* acetic acid adsorbed on chlorinated monoclinic HfO2(-111), with 2.3 terminal Cl and 6.9 bridging Cl per nm², 0.76 intact molecules per nm²: RPA+rSE@PBEsol//r2SCAN+rVV10 (remark: not checked against measurements) adsorbate binding energy E_b (more negative = stronger binding) -0.71 eV
* amorphous SiO2 of ordinary density, built by bond switching, reaction Si-O + NH3 → Si-NH2 + H-O of one molecule with one Si-O bond, at one 1.61 Å bond picked as typical, with the attacked Si bonded to 4 O, and the leaving O to 2 Si at an angle of 146° to the bond: transition-state theory on r2SCAN+rVV10 (remark: not checked against measurements; the glass is a bond-switching model; other bonds change too; may be several orders of magnitude too high; includes the molecule's move from another atom, where it may react more easily; no tunnelling or back reaction) lg k at 25 °C (rate constant k in s⁻¹, reactant molecule already beside the bond) -17.4